La13Zn2 (P-1, No. 2) was studied in r2SCAN, where its ρλ product along the least favorable axis equals 42.5 ×10⁻¹⁶ Ω m². Within r2SCAN, La3Cu4Zn7 (C2/m, No. 12) is found to have a ρλ product along the least favorable axis of 26.3 ×10⁻¹⁶ Ω m². Ta5Pt3 (Cmmm, No. 65) was studied in r2SCAN, where its ρλ product along the least favorable axis equals 18.1 ×10⁻¹⁶ Ω m². Pd3Pt4Zn (C2/m, No. 12) was studied in r2SCAN, where its ρλ product along the least favorable axis equals 12.2 ×10⁻¹⁶ Ω m². Pd8SnGe2 (Immm, No. 71) was studied in r2SCAN, where its ρλ product along the least favorable axis equals 21.8 ×10⁻¹⁶ Ω m². Within r2SCAN, Rh2FeAl (P4/mmm) is found to have a ρλ product along the least favorable axis of 29.2 ×10⁻¹⁶ Ω m² and a spin polarisation of the current of 44 %. Ti2MoGa (P4/mmm, No. 123) was studied in r2SCAN, where its ρλ product along the least favorable axis equals 17.7 ×10⁻¹⁶ Ω m². VPdAl2 (P4/mmm, No. 123) was studied in r2SCAN, where its ρλ product along the least favorable axis equals 25.9 ×10⁻¹⁶ Ω m². Within r2SCAN+rVV10, LaY2Se4 (Cmcm, No. 63) is found to have a ρλ product along the least favorable axis of 109 ×10⁻¹⁶ Ω m². Within r2SCAN, Ti3Zn2Al (P4/mmm, No. 123) is found to have a ρλ product along the least favorable axis of 27.1 ×10⁻¹⁶ Ω m². Y2MnPt4Al3 (P-4m2, No. 115) was studied in r2SCAN, where its ρλ product along the least favorable axis equals 27.6 ×10⁻¹⁶ Ω m². Within r2SCAN, Au5In4Sn (I4/m, No. 87) is found to have a ρλ product along the least favorable axis of 11.2 ×10⁻¹⁶ Ω m². Within r2SCAN, AgZn3 (Cmcm) is found to have a ρλ product along the least favorable axis of 10.3 ×10⁻¹⁶ Ω m². Within r2SCAN+rVV10, CrSiTe4 (C2/m, No. 12) is found to have a ρλ product along the least favorable axis of 146 ×10⁻¹⁶ Ω m². Within r2SCAN, ZrPd9In2 (P4/mmm, No. 123) is found to have a ρλ product along the least favorable axis of 30.2 ×10⁻¹⁶ Ω m². HfTi5 (Immm) was studied in r2SCAN, where its ρλ product along the least favorable axis equals 25.3 ×10⁻¹⁶ Ω m². V12MoGe3 (Pmmm, No. 47) was studied in r2SCAN, where its ρλ product along the least favorable axis equals 19.5 ×10⁻¹⁶ Ω m². Within r2SCAN, Ca3Pt3In (Cmcm, No. 63) is found to have a ρλ product along the least favorable axis of 32.3 ×10⁻¹⁶ Ω m². Within r2SCAN, NbRh4Ga3 (Pmma) is found to have a ρλ product along the least favorable axis of 39.7 ×10⁻¹⁶ Ω m². Sc2Zn16Al (R3m, No. 160) was studied in r2SCAN, where its ρλ product along the least favorable axis equals 22.3 ×10⁻¹⁶ Ω m². Within r2SCAN, Ba2Ag2Ga3 (C2/m) is found to have a ρλ product along the least favorable axis of 25.0 ×10⁻¹⁶ Ω m². Y4Sc (I4/mmm, No. 139) was studied in r2SCAN, where its ρλ product along the least favorable axis equals 104 ×10⁻¹⁶ Ω m² and its spin polarisation of the current equals 14 %. Within r2SCAN, Ba5ZnIn4 (P4/mmm, No. 123) is found to have a ρλ product along the least favorable axis of 34.0 ×10⁻¹⁶ Ω m². Within r2SCAN, Zr6SnSb2 (P-62m) is found to have a ρλ product along the least favorable axis of 60.0 ×10⁻¹⁶ Ω m².